First-principles data

Na2SrP4O12 [C2] by GGA-PBEsol -> magnetization M 0.00 μB/atom
LiMn6Ga2Ge4 [Amm2] by r²SCAN -> magnetization M 0.00 μB/atom
Cs2Zn3SnP4 [P42/mcm] by GGA-PBE -> magnetization M 0.00 μB/atom
Co3Ni [P63/mmc] by r²SCAN -> magnetization M 1.53 μB/atom
PbMoCl6 [C2] by r2SCAN+U+rVV10 -> magnetization M 0.25 μB/atom
AgHgSCl [Pbam] by r2SCAN+rVV10 -> magnetization M 0.00 μB/atom
Cs3TlIn2 [C2/m] by GGA-PBE -> magnetization M 0.00 μB/atom
AlCrSe3 [Pnma] by GGA-PBE -> magnetization M 0.00 μB/atom
VCrGaC [P63mc] by r²SCAN -> magnetization M 0.00 μB/atom
Cs2HgCrS4 [I-4] by GGA-PBE -> magnetization M 0.25 μB/atom
Cs2KOsO6 [Cmcm] by r²SCAN (remark: the magnetic order is undecided) -> magnetization M 0.10 μB/atom
Ta2BAs2 [P-3m1] by r2SCAN+rVV10 -> magnetization M 0.00 μB/atom
Li3CoH6 [P21/c] by GGA-PBE -> magnetization M 0.00 μB/atom
YCu2Si2 [I4/mmm] by r²SCAN -> magnetization M 0.00 μB/atom
CaLuCuS3 [R3m] by HSEsol -> magnetization M 0.00 μB/atom
Mn2OCl2 [F222] by r²SCAN -> magnetization M 0.00 μB/atom